Q: What does r²SCAN give for the recoil ejection of HfF from the surface of hydroxylated monoclinic HfO2(-111) surface carrying 2.3 terminal and 2.3 bridging OH per nm², modified by F substitution of OH at 3.1 per nm² (outward-normal kick to the whole HfF group incl. shared ligands, 6 Hf-O and 1 F-Hf bonds to the surface, Hf 2.66 Å below the highest atom, 1.31 nm² cell, 0 K)?
A: The average Bader charge on the bonded O neighbours prior to recoil is -1.33 e.